DFT results

a shorted capacitor of polar (Pca21) ZrO2 (001) between Mo(110) electrodes, 8 cation planes thick, bcc Mo strained to fit the film, abrupt single-domain model, polarization counted from cubic fluorite, with 1/2 O removed and 1/2 F added for each outermost cation at its top interface, polarized away from the top interface | RPBE on r²SCAN+rVV10 geometries (remark: not checked against measurements; includes any change in the interface's reconstruction) | energy change from the stoichiometric interface (relative to O2 and F2 at 0 K, uncorrected): 0.28 eV per O replaced